{"formula": "HgZnSeS", "sg": "R3m", "xc": "HSE06+D3", "calculated least direct gap [eV]": 1.28, "density [g/cm³]": 6.66, "energy above competing phases [meV/atom]": 67}
{"formula": "Ca2MgC3P2", "sg": "P-3m1", "xc": "r²SCAN", "volume [Å³ per atom]": 18}
{"formula": "ZnAl2SnN4", "sg": "P-42m", "case": "(212) surface", "xc": "r²SCAN", "remark": "may be polar", "surface energy [J/m²]": 2.3}
{"formula": "AuInO2", "sg": "R-3m", "case": "(01-12) surface", "xc": "r2SCAN+rVV10", "ionization potential [eV]": 5.2}
{"formula": "K3Na9Bi4", "sg": "Pm-3m", "xc": "a learned potential, at 300 K with vibrations, on a structure that the potential relaxed and DFT didn't", "volume at 300 K with vibrations by a learned potential [Å³ per atom]": 30.48}
{"formula": "rhodium orthovanadate", "sg": "P4_3", "xc": "r2SCAN with the gap of HSE06, with independent particles", "film's extinction coefficient k at 248 nm": 1.47, "film's refractive index n at 248 nm": 2.67}
{"formula": "gamma-Bi2MoO6", "xc": "r2SCAN+U", "formation energy [eV per atom]": -1.7}
{"formula": "scandium oxide fluoride", "sg": "R-3m", "xc": "r²SCAN", "density [g/cm³]": 4.09, "energy above competing phases [meV/atom]": 75, "cohesive energy [eV/atom]": 6.58}
{"formula": "TiNbVB6", "sg": "P-6m2", "xc": "r²SCAN", "formation energy [eV per atom]": -0.9}
{"formula": "KAgThS3", "sg": "Cmcm", "xc": "r2SCAN+rVV10", "density [g/cm³]": 5.14, "energy above competing phases [meV/atom]": -10, "cohesive energy [eV/atom]": 4.88}
{"formula": "Cu2SCl", "sg": "Pmn2_1", "xc": "r²SCAN", "least plasma energy over polarisations [eV]": 2.03, "ratio of the second-greatest to the greatest of the three principal plasma energies": 0.64, "share of sunlight that a flat surface absorbs [%]": 63, "transmittance of daylight through a film 200 nm thick [%]": 8, "plasmonic quality −ε1/ε2 at 555 nm": 0.00, "reflectance at 555 nm [%]": 7}
{"formula": "YNb3O6", "sg": "P6_3/mcm", "xc": "r²SCAN", "density [g/cm³]": 6.03, "energy above competing phases [meV/atom]": -27, "cohesive energy [eV/atom]": 7.04}
{"formula": "Ga4Ge2As4H5BrCl4", "sg": "P3m1", "xc": "r2SCAN+rVV10", "density [g/cm³]": 3.64, "energy above competing phases [meV/atom]": 48, "cohesive energy [eV/atom]": 3.03}
{"formula": "Co2AlGe2", "sg": "P-3m1", "xc": "r2SCAN+rVV10", "formation energy [eV per atom]": -0.2}
{"formula": "ZnNi4O5", "sg": "I4/m", "xc": "r2SCAN+U", "largest atomic moment [μB]": 1.66, "magnetisation [T]": 0.00, "lead of parallel spins over the best other order [meV per magnetic atom]": -91}
{"formula": "Bi2FeGaO6", "sg": "Pc", "xc": "r2SCAN+U", "remark": "without LO-TO splitting", "highest zone-center phonon frequency [cm⁻¹]": 674}